DFT results

With r²SCAN+rVV10, we obtain for a gain peak (mostly the antisymmetric C-H stretch of CH3 bonded to Si) in the infrared difference spectrum (after less before, reacting groups only, field normal to the surface, 20 cm-1 line width) of the step O-H* + SiMe3(NMe2) → O-SiMe3* + HNMe2 on hydroxylated α-quartz SiO2(0001) with 9.7 geminal Si–OH per nm² (simulation cell of 1.4 nm²) (remark: not checked against measurements; the product may have lower forms) an IR intensity gained per cell (single-line equivalent at equal height) of 14 km/mol. With r²SCAN+rVV10, we obtain for a gain peak (mostly the C-O stretch of CO bonded to W; the higher in wavenumber of 2 such) in the infrared difference spectrum (after less before, reacting groups only, field normal to the surface, 20 cm-1 line width) of the step W(CO)6 → W(CO)5* + CO* on bare (0001)-oriented Ru (simulation cell of 1.0 nm²) (remark: not checked against measurements; the product may have lower forms) an IR intensity gained per cell (single-line equivalent at equal height) of 700 km/mol. With r²SCAN+rVV10, we obtain for a gain peak (mostly the O-H stretch of hydrogen-bonded OH bonded to Ga and In) in the infrared difference spectrum (after less before, reacting groups only, field normal to the surface, 20 cm-1 line width) of the step O-H* + WF6 → O-WF5* + HF on amorphous InGaZnO4 with 6.9 OH/nm² (simulation cell of 1.2 nm²) (remark: not checked against measurements; one small patch, and a learned potential made the glass; the product may have lower forms) an IR intensity gained per cell (single-line equivalent at equal height) of 14 km/mol. With r²SCAN+rVV10, we obtain for a gain peak (mostly the symmetric B-H stretch of BH2 bonded to Si and Sn) in the infrared difference spectrum (after less before, reacting groups only, field normal to the surface, 20 cm-1 line width) of the step BH3(g) → BH2* + H* (at the two atoms of one dimer (bare Si and bare Sn)) on bare Si(001)-2×1 (simulation cell of 2.4 nm²) (remark: not checked against measurements; the product may have lower forms) an IR intensity gained per cell (single-line equivalent at equal height) of 18 km/mol. Calculations on a gain peak (mostly the antisymmetric C-H stretch of CH3 bonded to N; the highest in wavenumber of 3 such) in the infrared difference spectrum (after less before, reacting groups only, field normal to the surface, 20 cm-1 line width) of the step Hf(NMe2)4 → Hf(NMe2)3* + NMe2* on bare GaN(10-10) surface with no adsorbates (simulation cell of 1.0 nm²) with r²SCAN+rVV10 (remark: not checked against measurements; the product may have lower forms) yield an IR intensity gained per cell (single-line equivalent at equal height) of 19 km/mol. With r²SCAN+rVV10, we obtain for a gain peak (mostly the Ge-H stretch of GeH bonded to three Ge) in the infrared difference spectrum (after less before, reacting groups only, field normal to the surface, 20 cm-1 line width) of the step PH3(g) → PH2* + H* (at the two atoms of one dimer (bare Ge and bare Ge)) on bare Ge(001)-2×1 (simulation cell of 2.6 nm²) (remark: not checked against measurements; the product may have lower forms) an IR intensity gained per cell (single-line equivalent at equal height) of 21 km/mol. Calculations on a gain peak (mostly the umbrella of CH3 bonded to Si) in the infrared difference spectrum (after less before, reacting groups only, field normal to the surface, 20 cm-1 line width) of the step O-H* + SiMe3(NMe2) → O-SiMe3* + HNMe2 on amorphous HfO2 with 6.7 OH/nm² (simulation cell of 1.2 nm²) with r²SCAN+rVV10 (remark: not checked against measurements; one small patch, and a learned potential made the glass; the product may have lower forms) yield an IR intensity gained per cell (single-line equivalent at equal height) of 29 km/mol. Calculations on a gain peak (mostly the C-H stretch of CH3 bonded to N; the higher in wavenumber of 2 such) in the infrared difference spectrum (after less before, reacting groups only, field normal to the surface, 20 cm-1 line width) of the step SiMe3(NMe2) → SiMe3* + NMe2* on bare Al(111) (1.1 nm² cell) with r²SCAN+rVV10 (remark: not checked against measurements; the product may have lower forms) yield an IR intensity gained per cell (single-line equivalent at equal height) of 31 km/mol. Calculations on a gain peak (mostly the scissor of NH2 bonded to Si) in the infrared difference spectrum (after less before, reacting groups only, field normal to the surface, 20 cm-1 line width) of the step N-H* + Hf(NMe2)4 → N-Hf(NMe2)3* + HNMe2 on (10-10) face of beta-Si3N4 carrying 4.5 NH2 sites and 4.5 NH sites per nm² (simulation cell of 1.3 nm²) with r²SCAN+rVV10 (remark: not checked against measurements; the product may have lower forms) yield an IR intensity gained per cell (single-line equivalent at equal height) of 12 km/mol. Calculations on a gain peak (mostly the O-H stretch of hydrogen-bonded OH bonded to two Zr; the lower in wavenumber of 2 such) in the infrared difference spectrum (after less before, reacting groups only, field normal to the surface, 20 cm-1 line width) of the step O-H* + SiMe3(NMe2) → O-SiMe3* + HNMe2 on hydroxylated (001) surface of monoclinic ZrO2 with 7.5 bridging OH groups per nm² (simulation cell of 1.1 nm²) with r²SCAN+rVV10 (remark: not checked against measurements; the product may have lower forms) yield an IR intensity gained per cell (single-line equivalent at equal height) of 4.3 km/mol. With r²SCAN+rVV10, we obtain for a gain peak (mostly the antisymmetric C-H stretch of CH3 bonded to Pt) in the infrared difference spectrum (after less before, reacting groups only, field normal to the surface, 20 cm-1 line width) of the step Pt(MeCp)Me3 → Pt(MeCp)Me2* + Me* on bare (110)-oriented Mo (simulation cell of 1.1 nm²) (remark: not checked against measurements; other bonds also changed, which the equation doesn't show; the product may have lower forms) an IR intensity gained per cell (single-line equivalent at equal height) of 1.2 km/mol. With r²SCAN+rVV10, we obtain for a gain peak (mostly the umbrella of CH3 bonded to In) in the infrared difference spectrum (after less before, reacting groups only, field normal to the surface, 20 cm-1 line width) of the step InMe3 → InMe2* + Me* on bare Rh(111) (1.0 nm² cell) (remark: not checked against measurements; the product may have lower forms) an IR intensity gained per cell (single-line equivalent at equal height) of 11 km/mol.